DFT results

formula & case & theory & remark & result \\
\hline
luzonite Ga3AlAs4 & Sc incorporated on the Al sublattice, chemically ordered alloy & r²SCAN & - & Bader charge of the Sc atom (defect charge 0) 1.68 e \\
fivefold-coordinated site on ScF3(100) & top Sc atom (originally bonded to 5 F) carrying 1 PEt3, A = 1.62 nm² per surface cell & r²SCAN+rVV10 & includes a rearrangement of the surface & Bader charge of the Sc atom 2.22 e; total Bader charge of the ligands 0.18 e; outward displacement of the Sc atom 0.19 Å; length of the Sc atom's shortest bond to the surface 2.01 Å; number of the Sc atom's remaining bonds to the surface 5 \\